Calculated properties

At the rev-vdW-DF2 level, Al2SeSBrCl (Pm) (1 + 1 superlattice) shows an optical absorption threshold at 10 per micron of 4.206 eV, a reflectance at 589 nm of 15.33 %, a n at 589 nm of 2.287, an extinction coefficient κ (λ = 589 nm) of 0.000, a n at 193 nm of 2.026 and an extinction coefficient κ (λ = 193 nm) of 1.381.
According to TASK, cubic LaAlO$_{3}$ has an optical absorption threshold at 10 per micron of 5.797 eV, a reflectance at 589 nm of 10.95 %, a n at 589 nm of 1.989, an extinction coefficient κ (λ = 589 nm) of 0.000, a n at 193 nm of 2.580 and an extinction coefficient κ (λ = 193 nm) of 0.470. In experiments on LaAlO3 (phase not stated), the refractive index is 4.98 (at 299792 nm, at 1 THz).
At the HSE06 level, RbAuC$_{2}$ (P4/mmm) shows an optical absorption threshold at 10 per micron of 3.218 eV, a reflectance at 589 nm of 12.15 %, a n at 589 nm of 2.070, an extinction coefficient κ (λ = 589 nm) of 0.000, a n at 193 nm of 1.324 and an extinction coefficient κ (λ = 193 nm) of 0.774.
At the PBEsol level, Y2TaNbO8 (P2/c) (2 + 2 superlattice) (remark: doubtful: the cell's symmetry or starting geometry may have kept it from a lower structure) shows an optical absorption threshold at 10 per micron of 4.376 eV.
According to r²SCAN, Ga$_{2}$S$_{2}$Te (I4$_{1}$md) has an optical absorption threshold at 10 per micron of 2.902 eV, a reflectance at 589 nm of 22.39 %, a n at 589 nm of 2.796, an extinction coefficient κ (λ = 589 nm) of 0.000, a n at 193 nm of 2.030 and an extinction coefficient κ (λ = 193 nm) of 1.889.
According to M08-SO, BaSrCd$_{2}$Bi$_{2}$H$_{2}$ (P2$_{1}$/m) (SL with (m, n) = (2, 2)) has an optical absorption threshold at 10 per micron of 3.539 eV, a reflectance at 589 nm of 26.11 %, a n at 589 nm of 3.090, a n at 193 nm of 1.688 and an extinction coefficient κ (λ = 193 nm) of 3.027.
According to PBEsol, LaGaTe$_{2}$ (Pmn2$_{1}$) has an optical absorption threshold at 10 per micron of 1.528 eV, a reflectance at 589 nm of 51.09 %, an extinction coefficient κ (λ = 589 nm) of 2.029, a n at 193 nm of 0.926 and an extinction coefficient κ (λ = 193 nm) of 2.275.
At the rSCAN level, LaAuO$_{3}$ (Ama2) shows an optical absorption threshold at 10 per micron of 2.818 eV, a reflectance at 589 nm of 20.11 %, a n at 589 nm of 2.626, an extinction coefficient κ (λ = 589 nm) of 0.003, a n at 193 nm of 1.999 and an extinction coefficient κ (λ = 193 nm) of 0.917.
According to PBEsol, BaZnO$_{2}$ (R$\bar{3}$m) has an optical absorption threshold at 10 per micron of 3.499 eV, a reflectance at 589 nm of 11.39 %, a n at 589 nm of 2.019, an extinction coefficient κ (λ = 589 nm) of 0.000, a n at 193 nm of 1.496 and an extinction coefficient κ (λ = 193 nm) of 1.062.
According to TPSS, CsLaCdS$_{3}$ (Cmcm) has an optical absorption threshold at 10 per micron of 3.428 eV, a reflectance at 589 nm of 17.35 %, a n at 589 nm of 2.428, an extinction coefficient κ (λ = 589 nm) of 0.000, a n at 193 nm of 2.047 and an extinction coefficient κ (λ = 193 nm) of 1.440.
At the PBEsol level, Cu4Ge2TeSSe4 (Cm) (1 + 1 superlattice) shows an optical absorption threshold at 10 per micron of 0.888 eV, a reflectance at 589 nm of 35.55 %, a n at 589 nm of 3.232, an extinction coefficient κ (λ = 589 nm) of 1.466, a n at 193 nm of 2.088 and an extinction coefficient κ (λ = 193 nm) of 1.970.
According to PBEsol, Rb2CuAuC4 (P4/mmm) (2 + 2 superlattice) has an optical absorption threshold at 10 per micron of 2.117 eV, a n at 193 nm of 1.606 and an extinction coefficient κ (λ = 193 nm) of 0.462.
At the mBJ level, K$_{6}$OS$_{2}$ (P$\bar{3}$m1) shows an optical absorption threshold at 10 per micron of 5.454 eV, a reflectance at 589 nm of 6.662 %, a n at 589 nm of 1.696, an extinction coefficient κ (λ = 589 nm) of 0.000, a n at 193 nm of 2.495 and an extinction coefficient κ (λ = 193 nm) of 0.678.
According to BEEF-vdW, HfZrSn$_{2}$S$_{8}$ (P2/m) (SL with (m, n) = (1, 1)) has an optical absorption threshold at 10 per micron of 1.731 eV, a reflectance at 589 nm of 32.89 %, a n at 589 nm of 3.358, an extinction coefficient κ (λ = 589 nm) of 1.011, a n at 193 nm of 2.410 and an extinction coefficient κ (λ = 193 nm) of 2.303.
According to r²SCAN, Mg2HgAs2 (P3m1) has an optical absorption threshold at 10 per micron of 1.463 eV, a reflectance at 589 nm of 43.76 %, a n at 589 nm of 4.258, an extinction coefficient κ (λ = 589 nm) of 1.624, a n at 193 nm of 1.002 and an extinction coefficient κ (λ = 193 nm) of 2.426.
According to PBEsol, LaYZn2As2O2 (P21/m) (2 + 2 superlattice) has an optical absorption threshold at 10 per micron of 2.117 eV, a reflectance at 589 nm of 39.85 %, a n at 589 nm of 4.378, an extinction coefficient κ (λ = 589 nm) of 0.440, a n at 193 nm of 1.361 and an extinction coefficient κ (λ = 193 nm) of 1.946.
According to r²SCAN, SnGeSe4 (P2221) (4 + 4 superlattice) has an optical absorption threshold at 10 per micron of 2.316 eV, a reflectance at 589 nm of 29.10 %, a n at 589 nm of 3.341, an extinction coefficient κ (λ = 589 nm) of 0.059, a n at 193 nm of 1.905 and an extinction coefficient κ (λ = 193 nm) of 1.800.
According to evGW0@PBEsol, CuBSeS (I2$_{1}$2$_{1}$2$_{1}$) (SL with (m, n) = (1, 1)) has an optical absorption threshold at 10 per micron of 3.343 eV, a reflectance at 589 nm of 25.41 %, a n at 589 nm of 3.033, an extinction coefficient κ (λ = 589 nm) of 0.000, a n at 193 nm of 2.384 and an extinction coefficient κ (λ = 193 nm) of 1.134.
At the HSE06 level, B$_{2}$AsP (P$\bar{4}$m2) (SL with (m, n) = (3, 3)) shows an optical absorption threshold at 10 per micron of 4.278 eV, a reflectance at 589 nm of 24.31 %, a n at 589 nm of 2.945, an extinction coefficient κ (λ = 589 nm) of 0.001, a n at 193 nm of 4.812 and an extinction coefficient κ (λ = 193 nm) of 1.877.
At the r²SCAN level, Sc$_{2}$InAlN$_{4}$ (Pm) shows an optical absorption threshold at 10 per micron of 3.756 eV, a reflectance at 589 nm of 19.61 %, a n at 589 nm of 2.589, an extinction coefficient κ (λ = 589 nm) of 0.000, a n at 193 nm of 2.315 and an extinction coefficient κ (λ = 193 nm) of 1.799.
According to evGW0@r2SCAN, Ba$_{2}$CPNBr$_{2}$ (Cm) has an optical absorption threshold at 10 per micron of 4.982 eV, a reflectance at 589 nm of 9.507 %, a n at 589 nm of 1.892, an extinction coefficient κ (λ = 589 nm) of 0.000, a n at 193 nm of 1.621 and an extinction coefficient κ (λ = 193 nm) of 0.749.
At the HSE06 level, KNbO3 (P4mm) shows an optical absorption threshold at 10 per micron of 4.069 eV, a reflectance at 589 nm of 13.32 %, a n at 589 nm of 2.150, an extinction coefficient κ (λ = 589 nm) of 0.000, a n at 193 nm of 2.449 and an extinction coefficient κ (λ = 193 nm) of 1.225. Experiment gives KNbO3 (Amm2) a refractive index of 2.3.
At the PBEsol level, NaLiSc$_{2}$S$_{4}$ (P3m1) (SL with (m, n) = (2, 2)) shows an optical absorption threshold at 10 per micron of 2.427 eV, a reflectance at 589 nm of 29.27 %, a n at 589 nm of 3.358, an extinction coefficient κ (λ = 589 nm) of 0.007, a n at 193 nm of 1.700 and an extinction coefficient κ (λ = 193 nm) of 1.714.
According to r²SCAN, GaVO$_{4}$ (I$\bar{4}$) has an optical absorption threshold at 10 per micron of 4.019 eV, a reflectance at 589 nm of 9.051 %, a n at 589 nm of 1.861, an extinction coefficient κ (λ = 589 nm) of 0.000, a n at 193 nm of 1.434 and an extinction coefficient κ (λ = 193 nm) of 1.357.
According to PBEsol, CuAgSc$_{2}$S$_{4}$ (P222$_{1}$) (SL with (m, n) = (2, 2)) has an optical absorption threshold at 10 per micron of 2.053 eV, a reflectance at 589 nm of 36.08 %, a n at 589 nm of 3.912, an extinction coefficient κ (λ = 589 nm) of 0.592, a n at 193 nm of 1.795 and an extinction coefficient κ (λ = 193 nm) of 1.361.
At the PBEsol level, LiSeAsS (Pm) shows an optical absorption threshold at 10 per micron of 0.704 eV, a n at 589 nm of 2.258, a n at 193 nm of 2.061 and an extinction coefficient κ (λ = 193 nm) of 1.837.
At the r²SCAN level, SnSe$_{2}$ (I$\bar{4}$2d) shows an optical absorption threshold at 10 per micron of 2.272 eV, a reflectance at 589 nm of 28.47 %, a n at 589 nm of 3.275, an extinction coefficient κ (λ = 589 nm) of 0.197, a n at 193 nm of 1.875 and an extinction coefficient κ (λ = 193 nm) of 1.844. Experiment gives SnSe2 (P-3m1) a refractive index of 3.26 (in the basal plane).
According to r2SCAN+D3(BJ), AuO (C2/m) has an optical absorption threshold at 10 per micron of 0.718 eV, a reflectance at 589 nm of 37.27 %, a n at 589 nm of 3.339, an extinction coefficient κ (λ = 589 nm) of 1.570, a n at 193 nm of 1.934 and an extinction coefficient κ (λ = 193 nm) of 1.451.
According to B3LYP, chalcopyrite CuBS$_{2}$ has an optical absorption threshold at 10 per micron of 4.466 eV, a reflectance at 589 nm of 20.92 %, a n at 589 nm of 2.686, an extinction coefficient κ (λ = 589 nm) of 0.000, a n at 193 nm of 2.742 and an extinction coefficient κ (λ = 193 nm) of 1.926.
According to r²SCAN, Al$_{2}$S$_{2}$Te (I4$_{1}$md) has an optical absorption threshold at 10 per micron of 3.401 eV, a reflectance at 589 nm of 18.71 %, a n at 589 nm of 2.524, an extinction coefficient κ (λ = 589 nm) of 0.000, a n at 193 nm of 2.406 and an extinction coefficient κ (λ = 193 nm) of 2.037.
At the HSE06 level, InBiV2O8 (I-4) (1 + 1 superlattice) shows an optical absorption threshold at 10 per micron of 3.582 eV, a reflectance at 589 nm of 18.24 %, a n at 589 nm of 2.491, an extinction coefficient κ (λ = 589 nm) of 0.000, a n at 193 nm of 2.476 and an extinction coefficient κ (λ = 193 nm) of 1.043.